DFT results

When Sc2Mo4Si5 in Ibam is calculated with r2SCAN meta-GGA, the elastic modulus c44 is 104 GPa, the elastic modulus c55 is 91.0 GPa and the elastic modulus c66 is 134 GPa.

When ReSi₂O₃(PO₄)₃ in P1̄, #2 is calculated with r2SCAN meta-GGA, the elastic modulus c45 is -10.2 GPa, the elastic modulus c46 is -2.2 GPa and the elastic modulus c56 is 6.0 GPa.

We ran r2SCAN meta-GGA on Ca2NiPt3Al4 in P-4m2 and found that its elastic modulus c11 is 135 GPa, its elastic modulus c12 is 76.4 GPa, its elastic modulus c13 is 106 GPa, its elastic modulus c33 is 145 GPa, its elastic modulus c44 is 34.7 GPa and its elastic modulus c66 is 13.4 GPa.

We ran r2SCAN meta-GGA on Co₂PdAl₃ in P4/mmm, #123 and found that its elastic modulus c11 is 268 GPa, its elastic modulus c12 is 124 GPa, its elastic modulus c13 is 131 GPa, its elastic modulus c33 is 255 GPa, its elastic modulus c44 is 126 GPa and its elastic modulus c66 is 128 GPa.

When CaZr₄Ru₅ in P4/mmm, #123 is calculated with r2SCAN meta-GGA, the elastic modulus c11 is 309 GPa, the elastic modulus c12 is 93.1 GPa, the elastic modulus c13 is 74.2 GPa, the elastic modulus c33 is 258 GPa, the elastic modulus c44 is 55.8 GPa and the elastic modulus c66 is 66.4 GPa.

We ran r2SCAN meta-GGA on SrAl₄O₇ in C2/c, #15 and found that its elastic modulus c44 is 61.3 GPa, its elastic modulus c55 is 49.9 GPa, its elastic modulus c66 is 32.6 GPa, its elastic modulus c15 is 7.8 GPa, its elastic modulus c25 is 5.2 GPa and its elastic modulus c35 is -5.8 GPa.

We ran r²SCAN+rVV10 on C₁₁H₇ClN₄O in P1̄, #2 and found that its elastic modulus c45 is 4.4 GPa, its elastic modulus c46 is 0.9 GPa and its elastic modulus c56 is -1.3 GPa.

We ran r²SCAN+rVV10 on C₁₆H₁₆Cl₂N₄O₆ in P1̄, #2 and found that its elastic modulus c45 is -5.0 GPa, its elastic modulus c46 is -0.5 GPa and its elastic modulus c56 is 1.9 GPa.

When MnCuAl₂ in P4/mmm, #123 is calculated with r2SCAN meta-GGA, the elastic modulus c11 is 207 GPa, the elastic modulus c12 is 57.8 GPa, the elastic modulus c13 is 99.9 GPa, the elastic modulus c33 is 134 GPa, the elastic modulus c44 is 105 GPa and the elastic modulus c66 is 84.6 GPa.

We ran r2SCAN meta-GGA on TiTaAlC in P6̄m2, #187 and found that its elastic modulus c11 is 361 GPa, its elastic modulus c12 is 90.0 GPa, its elastic modulus c13 is 98.9 GPa, its elastic modulus c33 is 310 GPa and its elastic modulus c44 is 141 GPa.

When Y6P5 in C2/m is calculated with r2SCAN meta-GGA, the elastic modulus c11 is 148 GPa, the elastic modulus c12 is 37.3 GPa, the elastic modulus c13 is 48.5 GPa, the elastic modulus c22 is 148 GPa, the elastic modulus c23 is 48.2 GPa and the elastic modulus c33 is 140 GPa.

We ran r²SCAN+rVV10 on Ba8Bi5S in I-4 and found that its elastic modulus c11 is 59.6 GPa, its elastic modulus c12 is 15.9 GPa, its elastic modulus c13 is 12.3 GPa, its elastic modulus c33 is 47.1 GPa, its elastic modulus c44 is 9.5 GPa and its elastic modulus c66 is 13.8 GPa.

We ran r2SCAN meta-GGA on NiPtAl₂ in Fm3̄m, #225 and found that its elastic modulus c11 is 217 GPa, its elastic modulus c12 is 178 GPa and its elastic modulus c44 is 106 GPa.

We ran r²SCAN+rVV10 on C₂H₂N₆ in P2₁/c, #14 and found that its elastic modulus c11 is 24.9 GPa, its elastic modulus c12 is 6.5 GPa, its elastic modulus c13 is 17.0 GPa, its elastic modulus c22 is 123 GPa, its elastic modulus c23 is 28.0 GPa and its elastic modulus c33 is 49.2 GPa.

When NbP₂Se₈ in P4̄n2, #118 is calculated with r²SCAN+rVV10, the elastic modulus c11 is 41.1 GPa, the elastic modulus c12 is 11.8 GPa, the elastic modulus c13 is 7.9 GPa, the elastic modulus c33 is 19.8 GPa, the elastic modulus c44 is 1.5 GPa and the elastic modulus c66 is 9.6 GPa.

When Ca₂Y₃Pt₂ in C2/m, #12 is calculated with r2SCAN meta-GGA, the elastic modulus c44 is 35.8 GPa, the elastic modulus c55 is 22.9 GPa, the elastic modulus c66 is 25.1 GPa, the elastic modulus c15 is 3.7 GPa, the elastic modulus c25 is 1.5 GPa and the elastic modulus c35 is 11.2 GPa.

When BiScO4 in P2/c is calculated with r2SCAN meta-GGA, the elastic modulus c46 is -7.1 GPa.

We ran r²SCAN+rVV10 on Na2Y(CO3)2(OH) in C2/c and found that its elastic modulus c44 is 23.5 GPa, its elastic modulus c55 is 24.7 GPa, its elastic modulus c66 is 10.7 GPa, its elastic modulus c15 is 7.9 GPa, its elastic modulus c25 is -4.8 GPa and its elastic modulus c35 is 2.6 GPa.

We ran r2SCAN meta-GGA on Ag₂GaSbS₄ in Pmn2₁, #31 and found that its elastic modulus c11 is 125 GPa, its elastic modulus c12 is 34.9 GPa, its elastic modulus c13 is 35.5 GPa, its elastic modulus c22 is 57.9 GPa, its elastic modulus c23 is 24.8 GPa and its elastic modulus c33 is 79.9 GPa.

When ZnF6 in P-1 is calculated with r²SCAN+rVV10, the elastic modulus c24 is -1.4 GPa, the elastic modulus c25 is 0.9 GPa, the elastic modulus c26 is -0.5 GPa, the elastic modulus c34 is 4.4 GPa, the elastic modulus c35 is 10.9 GPa and the elastic modulus c36 is 3.1 GPa.

We ran r2SCAN meta-GGA on Mg₂SnO₄ in P4₁22, #91 and found that its elastic modulus c11 is 259 GPa, its elastic modulus c12 is 68.2 GPa, its elastic modulus c13 is 113 GPa, its elastic modulus c33 is 216 GPa, its elastic modulus c44 is 96.9 GPa and its elastic modulus c66 is 51.9 GPa.

When C₉H₆O₈Pb₂ in P1̄, #2 is calculated with r²SCAN+rVV10, the elastic modulus c11 is 37.1 GPa, the elastic modulus c12 is 23.0 GPa, the elastic modulus c13 is 17.4 GPa, the elastic modulus c22 is 64.9 GPa, the elastic modulus c23 is 25.0 GPa and the elastic modulus c33 is 73.5 GPa.

When Ti8AgZn3 in P4/mmm is calculated with r2SCAN meta-GGA, the elastic modulus c11 is 200 GPa, the elastic modulus c12 is 53.6 GPa, the elastic modulus c13 is 112 GPa, the elastic modulus c33 is 144 GPa, the elastic modulus c44 is 113 GPa and the elastic modulus c66 is 44.1 GPa.

We ran r²SCAN+rVV10 on Ta₂PdS₆ in C2/m, #12 and found that its elastic modulus c11 is 41.9 GPa, its elastic modulus c12 is 11.9 GPa, its elastic modulus c13 is 20.4 GPa, its elastic modulus c22 is 211 GPa, its elastic modulus c23 is 33.3 GPa and its elastic modulus c33 is 186 GPa.